[DFT (r2SCAN)] MoW₂Nb (Fm-3m): Nb 4d projected DOS at the Fermi level (states/eV per Nb atom) = 0.28, W 5d projected DOS at the Fermi level (states/eV per W atom) = 0.35, Mo 4d projected DOS at the Fermi level (states/eV per Mo atom) = 0.38